Computed values

Calculations on monoclinic HfZrTi2C2N2 (C2/m, No. 12) with DFT-r2SCAN yield an average DOS within approximately ±0.4 eV of the Fermi level of 0.318 states/eV per atom.

Calculations on PdSn3 (Cmce) (-0.5% biaxial strain in the (001) plane) with DFT-r2SCAN yield an average DOS within approximately ±0.4 eV of the Fermi level of 0.350 states/eV per atom, an energy relative to the unstrained structure of 0.465 meV/atom and a mean in-plane stress σ_∥ (positive = tensile) of -0.635 GPa.

With revTPSS, we obtain for W3ZrS7Te (P3m1) (remark: doubtful: the average over energy may be far from the value at the Fermi level itself, and can even change the other way) an average DOS within approximately ±0.4 eV of the Fermi level of 0.159 states/eV per atom.

With DFT-r2SCAN, we obtain for tetragonal MgCoAgIn (P-42m, No. 111) (at the lattice parameters of MgIrAgIn) an average DOS within approximately ±0.4 eV of the Fermi level of 0.355 states/eV per atom, a spin polarisation in the vicinity of the Fermi level of -28.01 % and a largest local magnetic moment (spin contribution) of 1.804 μB.

Calculations on rhombohedral Ca3Ni8In (R3m, No. 160) (at a pressure of 10 GPa) with SG4 yield an average DOS within approximately ±0.4 eV of the Fermi level of 0.780 states/eV per atom.

With DFT-PBEsol, we obtain for trigonal NiAl4 (P3121, No. 152) an average DOS within approximately ±0.4 eV of the Fermi level of 0.359 states/eV per atom.

Calculations on Co2Ru4Ni6Cu3 (C2/m) (-1.5% uniaxial strain along [010]) with N12 yield an average DOS within approximately ±0.4 eV of the Fermi level of 1.241 states/eV per atom, a spin polarisation in the vicinity of the Fermi level of -6.44 % and a largest local magnetic moment (spin contribution) of 0.592 μB.

With LAK, we obtain for G-phase MnAl12 (at a pressure of 10 GPa) an average DOS within approximately ±0.4 eV of the Fermi level of 0.221 states/eV per atom.

Calculations on NiPtAg12 (P-1) with DFT-HSE06 yield an average DOS within approximately ±0.4 eV of the Fermi level of 0.283 states/eV per atom.

With DFT-r2SCAN, we obtain for monoclinic Ca2Y3TiO8 (Cm, No. 8) (at the lattice parameters of Ca2Y3LuO8) an average DOS within approximately ±0.4 eV of the Fermi level of 0.129 states/eV per atom.

With DFT-PBEsol, we obtain for orthorhombic HfZrTi2Nb4Ge4 (Amm2, No. 38) ([100] axis strained uniaxially by +2%) an average DOS within approximately ±0.4 eV of the Fermi level of 0.567 states/eV per atom, an energy relative to the unstrained structure of 5.628 meV/atom and a stress along the uniaxial loading direction (positive for tension) of 5.323 GPa.

With SG4, we obtain for tetragonal Ta5Al3 (I4/mcm, No. 140) (remark: doubtful: the average over energy may be far from the value at the Fermi level itself, and can even change the other way) an average DOS within approximately ±0.4 eV of the Fermi level of 0.674 states/eV per atom.